Simulation summary

MoS2 (P63/mmc), brittle cleavage parallel to the (0001) crystallographic plane, 2H polytype, cut between atomic planes 3.10 Å apart, with S outermost on both sides by r2SCAN+rVV10 → longitudinal elastic stiffness along the plane's normal 48 GPa